Simulation summary

KSbO2 (space group C2/c) by HSE -> theoretical bandgap 2.92 eV